Task: estimate the HLE17 result for the (100) surface of GaAl2As3 (Cmc21) (12.0 Å film).
Answer: calculated band gap 1.96 eV

Q: What does PBEsol give for trigonal GaAlNP (P3m1, #156) (remark: without LO-TO splitting)?
A: The highest zone-center phonon frequency is 661 cm⁻¹.